Computed values

According to PBEsol ΔSCF on HSE06 geometries, the mean line of the regular Ga atoms inside the amorphous InGaZnO4 in a stack of amorphous HfO2/amorphous InGaZnO4 heterostructure (remark: one small model of the interface) has a difference of the Ga 2p binding energy from that of gaseous GaCl3 (the solid's counted from the valence band maximum of amorphous InGaZnO4, and the gas's from the vacuum level) of -10.19 eV.